bixbyite indium oxide, vacancy-zinc pair (V_In–Zn_In), charge -1, spin 1/2, on the In site with 6 O at a mean 2.18 Å and the In site with 6 O at a mean 2.19 Å, about C1 symmetry, nucleus: In with 6 O at 2.11 to 2.47 Å, 2.47 Å from the atom with the most spin by DD-PBE0 on HSE06 geometries => quadrupole coupling eQVzz/h of ¹¹⁵In 292 MHz, net spin on the atom (in its Voronoi cell) -0.002 electrons
InGaZnO₄ (IGZO) (P2/m, monoclinic), vacancy-tin pair (V_In–Sn_In), Ga and Zn ordered in rows, charge -1, spin 1/2, on the In site with 6 O at a mean 2.19 Å and the In site with 6 O at a mean 2.19 Å, about C1 symmetry, nucleus: In with 6 O at 2.09 to 2.26 Å, 2.23 Å from the atom with the most spin by HSE => quadrupole coupling eQVzz/h of ¹¹⁵In 159 MHz, field-gradient asymmetry η 0.49, net spin on the atom (in its Voronoi cell) -0.005 electrons, net s spin on the atom (in its PAW sphere) -0.003 electrons, net p spin on the atom (in its PAW sphere) -0.005 electrons